Computed values

crystal, symmetry, method, volume per atom [Å³/atom]
tetragonal Li3FeF5, "I41, #80", r2SCAN+U, 9.9